DFT results

compound; space group; functional; spin magnetization μ₀M [T]
V4Co2N; Fd-3m; r2SCAN+SOC; 0.51
MnPdAuIn; F-43m; r2SCAN+SOC; 0.75